## otherwise H-terminated Si0.5Ge0.5(001)-(2×1), reaction SiH2Cl2(g) → SiH2Cl* + Cl* (dissociative adsorption) at the two atoms of one dimer (bare Si and bare Si), 2.46 nm² slab cell
transition-state theory on r2SCAN+rVV10 results
remark: this method missed its lab check on barriers; one random arrangement of the alloy
log10 of the rate coefficient in s⁻¹ for crossing the barrier out of the adsorbed state at 800 °C: 11.2
log10 of the rate coefficient in s⁻¹ for crossing the barrier out of the adsorbed state at 1000 °C: 11.3

## crystalline InGaZnO4 (R3m) at a substitutional Nb doping level of 1.4×10²¹/cm³ (In-site fraction 11.1%), crystalline, Ga and Zn in distinct layers, ordered neutral dopants, lattice constants fixed at pristine r2SCAN values, dopant site symmetry m, SOC neglected
TASK on r2SCAN geometries results
remark: not checked against measurements; another form is close in energy, and other methods may prefer it; dopant states pin the Fermi level, so the carrier count is an estimate
Fermi level position with respect to the conduction band edge (EF − Ec): 0.974 eV

## amorphous In-Ga-Zn oxide (In:Ga:Zn = 3:1:2), O atom (neighbours Ga at 1.86 Å (which has 5 O), Zn at 1.94 Å (4 O), Ga at 2.00 Å (5 O), Zn at 2.08 Å (4 O)), defect-free, quenched sample 2
r2SCAN ΔSCF results
remark: not checked against measurements; a learned potential made the glass
core-electron binding energy shift ΔCEBE of O 1s from the O mean in the defect-free film: 0.65 eV

## gas-phase reaction Zn(NMe2)2 + NH3 → Zn(NH2)(NMe2) + HNMe2
ωB97M(2)//PBE0-D3(BJ) results
remark: not checked against measurements
ΔH_rxn at 298 K: -6.0 kJ/mol